Simulation summary

crystal & space group & case & theory & remark & E$_{vac}$ − E$_{F}$ [eV] \\
\hline
CuGePZr & #129 & (001)-oriented surface, outermost layer 2 Cu, subsurface P & r²SCAN & - & 4.78 \\
SSb$_{3}$Zr$_{5}$ & #193 & (11$\bar{2}$2)-oriented surface, outermost layer Sb, subsurface 2 Zr & r²SCAN & - & 3.78 \\
Hf3Zr3GaSb2 & P-62m & (10-10) surface, ending in Zr over Sb & r²SCAN & - & 3.71 \\
FLa$_{5}$N$_{4}$ & #71 & (013)-oriented surface, outermost layer a half layer of La, subsurface F & r²SCAN & - & 2.72 \\
CoNi3Si4 & Pm & (100) surface, ending in half a plane of Si over Si and CoNi & r²SCAN & - & 4.58 \\
Gd$_{5}$Ru$_{2}$ & #15 & (100)-oriented surface, outermost layer Gd, subsurface Ru & r²SCAN & - & 2.72 \\
GaRu$_{2}$Sc$_{8}$ & #44 & (011)-oriented surface, outermost layer Sc, subsurface Ga & r²SCAN & - & 3.66 \\
CeAuGe & P63mc & (10-10) surface, ending in half a plane of Ce over AuGe & r²SCAN & - & 1.88 \\
La$_{3}$Ni$_{4}$O$_{2}$P$_{4}$ & #139 & (1013)-oriented surface, outermost layer NiP (out of Ni$_{2}$P$_{2}$O), subsurface NiP (out of Ni$_{2}$P$_{2}$O), La, NiP (out of Ni$_{2}$P$_{2}$O), NiP (out of Ni$_{2}$P$_{2}$O), La, Ni$_{2}$P$_{2}$ (out of Ni$_{2}$P$_{2}$O), Ni$_{2}$P$_{2}$ (out of Ni$_{2}$P$_{2}$O) and La & r²SCAN & - & 4.01 \\
HfNi$_{4}$Sb$_{4}$Ti$_{2}$ & #121 & (001)-oriented surface, outermost layer a half layer of Ni, subsurface HfSb$_{2}$ & r²SCAN & - & 4.13 \\
CuHfInNi & #216 & (111)-oriented surface, outermost layer Cu, subsurface Hf & r²SCAN & - & 4.41 \\
Mg$_{4}$PdSr & #51 & (101)-oriented surface, outermost layer Mg, subsurface Sr & r²SCAN & - & 3.16 \\
Al$_{8}$Mn$_{4}$Pr & #139 & (110)-oriented surface, outermost layer PrMn$_{2}$, subsurface 2 Al & r²SCAN & - & 3.45 \\
OSc$_{6}$ & #162 & (10$\bar{1}$0)-oriented surface, outermost layer 2 Sc, subsurface Sc$_{2}$O & r²SCAN & - & 3.25 \\
O$_{6}$Rh$_{3}$Y & #65 & (110)-oriented surface, outermost layer 0.5 O (out of 2 O), subsurface O, 2 Rh, O, 2 O and YRh & r²SCAN & - & 4.99 \\
ordered La$_{3}$IrTe$_{0.5}$Se$_{1.5}$ & #12 & (001)-oriented surface, outermost layer a half layer of Te, subsurface La & r²SCAN+rVV10 & - & 3.60 \\
NbRu2Ir & P4/mmm & (001) surface, ending in NbIr over 2 Ru & r²SCAN & - & 4.80 \\
NbNiB2 & Pnma & (101) surface, ending in 2 Ni over 2 B & r²SCAN & - & 4.42 \\
Zr5AgSn3 & P63/mcm & (0001) surface, ending in ZrAg (out of Zr2Ag) over Zr3Sn3 & r²SCAN & - & 3.49 \\
BaPdTe & P63/mmc & (0001) surface, ending in half a plane of Ba over PdTe & r²SCAN+rVV10 & The ionisation energy lies outside the usual range, so it may be wrong & 1.74 \\
Co$_{3}$Mn$_{4}$ & #148 & (3$\bar{2}$$\bar{1}$2)-oriented surface, outermost layer Co3Mn4, subsurface Co3Mn4 & r²SCAN & - & 4.51 \\
MgV6O15 & Cm & (100) surface, ending in O over O, V and O & r²SCAN & - & 5.15 \\
Ca3Ag2In4 & C2/m & (20-1) surface, ending in half a plane of Ca over Ag & r²SCAN & - & 2.86 \\
Bi$_{2}$SrZn & #139 & (103)-oriented surface, outermost layer Bi, subsurface Zn & r²SCAN+rVV10 & - & 3.54 \\